DFT results

Q: What does GGA-PBEsol give for the zinc indium aluminum oxide Zn3InAlO6 (#160) (uniaxial [0001] strain of +2%)?
A: The lattice constant a is 3.230 Å, the lattice constant c is 42.11 Å, the density is 5.682 g/cm³, the mean distance to the nearest neighbour is 1.963 Å, the shortest distance from Zn to its first shell of neighbours is 1.972 Å and the longest distance from Zn to its first shell of neighbours is 1.984 Å.